Within bond-order (force field), wurtzite cadmium selenide [P6_3mc] (ε_biax = -0.5% in the (11-20) plane) is found to have an energy difference ΔE with respect to the unstrained lattice of 0.274 meV atom⁻¹ and a half-trace of the in-plane stress tensor (compression negative) of -0.387 GPa.